Simulation summary

formula & space group & system & lab value & theory & remark & result \\
\hline
ZnTiF6 & Fm-3m & -3% biaxial strain in the (001) plane & - & HSE06+BSE & - & lowest direct exciton binding energy 2.241 eV; excitation energy of the lowest-lying bright excitonic state 4.655 eV; n_BSE(589 nm) 1.606 \\
Ra2LaAsO6 & Fm-3m & - & - & HSE06+BSE & doubtful & lowest direct exciton binding energy 0.740 eV; n_BSE(589 nm) 2.107 \\
lime (CaO) & - & shear strain of +1.5% between the [110] and [001] directions & unstrained CaO (lime, rock-salt, Fm-3m): refractive index = 1.833 (at 656 nm) & HSE06+BSE & - & lowest direct exciton binding energy 0.480 eV; excitation energy of the lowest-lying bright excitonic state 5.116 eV; n_BSE(589 nm) 2.024 \\
beryllium sulfide & #164 & in the BeSe lattice & - & HSE06+BSE & - & lowest direct exciton binding energy 0.887 eV; excitation energy of the lowest-lying bright excitonic state 4.958 eV; n_BSE(589 nm) 2.207 \\